Simulation summary

In experiments on Cu2ZnSiS4 (orthorhombic wurtz-stannite, Pmn21), the optical gap is 3.25 eV (optical band edge). At the HSE06 level, kesterite-type Cu2ZnSiS4 shows a computed band gap of 2.99 eV.